Calculated properties

palladium silicide (Pd2Si) [P-62m], vacancy-assisted ruthenium migration, Pd sublattice, paired with V_Pd, rich limits at the elemental references or the onset of spontaneous vacancy formation, other compounds not considered; PBEsol on r²SCAN geometries (remark: the same calculation in r2SCAN missed its lab check; diffusion in real samples may be far faster); activation energy for diffusion including vacancy formation in the palladium-rich limit 3.12 eV; activation energy for diffusion including vacancy formation in the silicon-rich limit 1.97 eV